We ran DFT-r2SCAN on Cr₂CoB₂ (space group No. 65) and found that its interband ε_2 at 3 eV is 18 and its interband ε_2 at 5 eV is 11.
We ran DFT-r2SCAN on NbW₄Cr (space group No. 123) and found that its interband ε_2 at 0.5 eV is 30, its interband ε_2 at 0.75 eV is 30, its interband ε_2 at 1 eV is 37, its interband ε_2 at 1.25 eV is 40, its interband ε_2 at 1.5 eV is 37 and its interband ε_2 at 2 eV is 25.
We ran DFT-r2SCAN on Mg2Ni (space group I4/mmm) and found that its interband ε_2 at 3 eV is 16 and its interband ε_2 at 5 eV is 3.3.
When Ti₆CN₅ (space group No. 12) is calculated with DFT-r2SCAN, the interband ε_2 at 0.5 eV is 158, the interband ε_2 at 0.75 eV is 37, the interband ε_2 at 1 eV is 15, the interband ε_2 at 1.25 eV is 7.7, the interband ε_2 at 1.5 eV is 4.3 and the interband ε_2 at 2 eV is 2.5.
When SrCa₂Pd₉ (space group No. 166) is calculated with DFT-r2SCAN, the interband ε_2 at 3 eV is 9.3 and the interband ε_2 at 5 eV is 5.0.
We ran DFT-r2SCAN on Zr3AuAl3 (space group Cmcm) and found that its interband ε_2 at 0.5 eV is 51, its interband ε_2 at 0.75 eV is 44, its interband ε_2 at 1 eV is 32, its interband ε_2 at 1.25 eV is 25, its interband ε_2 at 1.5 eV is 21 and its interband ε_2 at 2 eV is 15.
We ran DFT-r2SCAN on Dy₃Zn₁₁ (space group No. 71) and found that its interband ε_2 at 0.5 eV is 78, its interband ε_2 at 0.75 eV is 44, its interband ε_2 at 1 eV is 32, its interband ε_2 at 1.25 eV is 35, its interband ε_2 at 1.5 eV is 32 and its interband ε_2 at 2 eV is 19.
When Ca₃Y₃Si₄ (space group No. 38) is calculated with DFT-r2SCAN, the interband ε_2 at 0.5 eV is 17, the interband ε_2 at 0.75 eV is 13, the interband ε_2 at 1 eV is 15, the interband ε_2 at 1.25 eV is 16, the interband ε_2 at 1.5 eV is 17 and the interband ε_2 at 2 eV is 14.
We ran DFT-r2SCAN on Zr₂Pd₄Zn₃ (space group No. 12) and found that its interband ε_2 at 3 eV is 15 and its interband ε_2 at 5 eV is 10.
When Mg4ZnTa3N8 (space group R-3m) is calculated with DFT-r2SCAN, the interband ε_2 at 0.5 eV is 4.5, the interband ε_2 at 0.75 eV is 1.1, the interband ε_2 at 1 eV is 0.34, the interband ε_2 at 1.25 eV is 0.19, the interband ε_2 at 1.5 eV is 0.72 and the interband ε_2 at 2 eV is 1.6.
We ran DFT-r2SCAN on La₂RuAuC (space group No. 123) and found that its interband ε_2 at 3 eV is 7.2 and its interband ε_2 at 5 eV is 7.8.
When Ga₅AlSn (space group No. 123) is calculated with DFT-r2SCAN, the interband ε_2 at 0.5 eV is 202, the interband ε_2 at 0.75 eV is 157, the interband ε_2 at 1 eV is 93, the interband ε_2 at 1.25 eV is 79, the interband ε_2 at 1.5 eV is 57 and the interband ε_2 at 2 eV is 20.